Simulation summary

## indium gallium nitride (InGa5N6) (P31m, trigonal), (10-10) in-plane biaxial strain of -2%
HSE06@PBE results
calculated band gap: 2.72 eV